Computed values

Within DD-r²SCANH, ordered HfS0.25Se1.75 (Pm) is found to have a computed largest spacing between adjacent energy levels near the Fermi level of 1.293 eV and a computed energy gap between occupied and unoccupied states of 1.293 eV.

Mg2Cd5Te7 (R3m) was studied in r²SCAN+D4, where its computed largest spacing between adjacent energy levels near the Fermi level equals 1.501 eV and its computed energy gap between occupied and unoccupied states equals 1.501 eV.